Task: estimate the PBEsol+DMFT result for Pt on the Fe site (Pt_{Fe}) in Al2 Fe1 Mn1 (space group #123) (on 1 of 8 sublattice sites) (remark: doubtful: the result may owe much to the strain of another method's geometry).
Answer: largest lasting moment of a d shell in the paramagnet 2.898 μB and largest instantaneous moment of a d shell 3.188 μB

Task: estimate the PBEsol+DMFT result for Pd substituting for Pt (site 3 of 4) in Fe2CoPt3 (space group P4/mmm) (16.7% Pd).
Answer: largest lasting moment of a d shell in the paramagnet 2.683 μB and largest instantaneous moment of a d shell 2.878 μB

Task: estimate the PBEsol+DMFT result for Ge4 Nb2 Sb4 Ta1 V1 (space group #107).
Answer: largest lasting moment of a d shell in the paramagnet 0.276 μB, largest instantaneous moment of a d shell 1.900 μB and mass enhancement of the quasiparticles 1.145

Task: estimate the PBEsol+DMFT result for Sn on the Bi site (Sn_{Bi}) in double perovskite Bi2MnNiO6 (space group #14) (on 1 of 8 sublattice sites).
Answer: largest lasting moment of a d shell in the paramagnet 3.875 μB and largest instantaneous moment of a d shell 3.963 μB

Q: What does PBEsol+DMFT give for Fe on the Mo site (Fe_{Mo}) (3-fold site) in Mo1 S3 Te1 V1 (space group #156) (on 1 of 6 sublattice sites)?
A: The largest lasting moment of a d shell in the paramagnet is 0.722 μB and the largest instantaneous moment of a d shell is 1.959 μB.

Q: What does PBEsol+DMFT give for Ni9 Sb2 Zn1 (space group #123)?
A: The largest lasting moment of a d shell in the paramagnet is 0.276 μB and the largest instantaneous moment of a d shell is 1.007 μB.

Task: estimate the PBEsol+DMFT result for neutral antisite Pt on the Ag sublattice (Pt_{Ag}) in Ag1 Mn1 Pt2 (space group #123) (periodic cell with 32 atoms).
Answer: largest lasting moment of a d shell in the paramagnet 3.948 μB and largest instantaneous moment of a d shell 4.053 μB

Task: estimate the PBEsol+DMFT result for In on the Pt site (In_{Pt}) in Cu3Au-type TiPt3 (In doping level: 16.7%).
Answer: largest lasting moment of a d shell in the paramagnet 0.351 μB and largest instantaneous moment of a d shell 1.609 μB